Compound & Case & Method & Remark & Result \\
\hline
(101) face of alpha-cristobalite SiO$_2$ with 2.4 O-bound trimethylsilyl groups and 2.4 OH groups per square nanometre & O atom (in C5H5F3O2; bonded to C, and to Si of the surface; accepting an H bond from O) of reacted trifluoroacetylacetone (enol) (turned into C6H8F3O2 (with CH3 from the slab, on Si)), coverage = 0.61/nm2 & r²SCAN+rVV10 & one of several forms of this termination; other products may be lower & bond length O-C 1.44 Å; bond length O-Si (to the surface) 1.66 Å; hydrogen-bond length from H to its acceptor (accepted from O) 2.05 Å; height above the adsorbate-free surface's top heavy atom -0.5 Å \\
hydroxylated (010) surface of β-Ga$_2$O$_3$ with OH densities of 5.8 nm⁻² (terminal) and 5.8 nm⁻² (bridging) & O atom (in C2F3O2; bonded to C, and to Ga of the surface; one of 2 alike) of the adsorbed product of the step OH* + CF3COOH → O2CCF3* + H2O, coverage = 0.73/nm2 & r²SCAN+rVV10 & the product may have lower forms & bond length O-C 1.24 Å; bond length O-Ga (to the surface) 2.17 Å; height above the adsorbate-free surface's top heavy atom 0.1 Å \\